Task: estimate the vdW-DF-cx result for ScCu3Se3 (R-3).
Answer: reciprocal of the direction-averaged inverse hole effective mass 0.319 m0

Task: estimate the r2SCAN result for KBe2BO3F2 (R32, no. 155) (at 10 GPa).
Answer: reciprocal of the direction-averaged inverse hole effective mass 2.656 m0